Simulation summary

crystal	symmetry	case	functional	remark	m$_h$* (harmonic average over directions) [m0]
Pd$_3$Nb$_2$Se$_8$	Pbam, #55	ε$_{biax}$ = +1% in the (001) plane	PBEsol	doubtful	0.935